Computed values

Formula	Symmetry	Case	Functional	Remark	Result
beta-silicon nitride	-	H_i-V_Si associate, M_tot = 0 μ_B at q = -1, M_tot = 1 μ_B at q = -2, metastable state at q = -1	HSE06	a lower electronic state was found; one charge is never the lowest (negative U); such values missed their lab check	structural relaxation energy of the q = -1 state from the atomic positions of the q = -2 state 0.39 eV; Huang–Rhys factor in charge state -1, starting from the geometry of charge state -2 4.9; effective mode energy in charge state -1, one-dimensional -1/-2 configuration coordinate 55 meV; structural relaxation energy of the q = -2 state from the atomic positions of the q = -1 state 0.43 eV; Huang–Rhys factor in charge state -2, starting from the geometry of charge state -1 5.0; effective mode energy in charge state -2, one-dimensional -1/-2 configuration coordinate 65 meV
monoclinic hafnium oxide	-	V_O-C_O associate, on O bonded to 3 Hf at 2.08 Å on average and O bonded to 3 Hf at 2.08 Å on average, magnetization 1 μB per cell at charge +3 and 0 μB per cell at charge +2, not the lowest-energy form at charge +2	DD-r²SCAN	it has rearranged away from the named sites; one charge is never the lowest (negative U); such values missed their lab check	structural relaxation energy of the q = +3 state from the atomic positions of the q = +2 state 1.33 eV; Huang–Rhys factor in charge state +3, starting from the geometry of charge state +2 44; effective mode energy in charge state +3, one-dimensional +3/+2 configuration coordinate 26 meV; structural relaxation energy of the q = +2 state from the atomic positions of the q = +3 state 1.11 eV; Huang–Rhys factor in charge state +2, starting from the geometry of charge state +3 38; effective mode energy in charge state +2, one-dimensional +3/+2 configuration coordinate 24 meV
alpha-alumina	R-3c	Re_Al, spin state with total moment 2 μB for defect charge +2 and 3 μB for defect charge +1	HSE06	such values missed their lab check	structural relaxation energy of the q = +2 state from the atomic positions of the q = +1 state 1.09 eV; Huang–Rhys factor in charge state +2, starting from the geometry of charge state +1 13; effective mode energy in charge state +2, one-dimensional +2/+1 configuration coordinate 75 meV; structural relaxation energy of the q = +1 state from the atomic positions of the q = +2 state 1.19 eV; Huang–Rhys factor in charge state +1, starting from the geometry of charge state +2 14; effective mode energy in charge state +1, one-dimensional +2/+1 configuration coordinate 77 meV
anatase (titanium dioxide)	-	Ni_Ti, spin state with total moment 0 μB for defect charge 0 and 1 μB for defect charge -1	HSE06	the same atoms are lower as another defect; such values missed their lab check	structural relaxation energy of the q = 0 state from the atomic positions of the q = -1 state 0.92 eV; Huang–Rhys factor in charge state 0, starting from the geometry of charge state -1 14; effective mode energy in charge state 0, one-dimensional 0/-1 configuration coordinate 56 meV; structural relaxation energy of the q = -1 state from the atomic positions of the q = 0 state 0.97 eV; Huang–Rhys factor in charge state -1, starting from the geometry of charge state 0 15; effective mode energy in charge state -1, one-dimensional 0/-1 configuration coordinate 58 meV